Simulation summary

We ran DD-PBE0 on HSE06 geometries on an Y interstitial (Y_{i}) in Si (charge +2, spin 1/2, about C3v symmetry, nucleus: Si with 4 Si at 2.33 to 2.54 Å and 1 Y at 2.87 Å, 2.87 Å from the atom with the most spin, mean of 3 alike) (remark: the isotropic part lacks core polarization) and found that its isotropic HFCC of ²⁹Si is -4.53 MHz and its axial component b of the ²⁹Si hyperfine tensor (A∥ = a + 2b) is -7.90 MHz.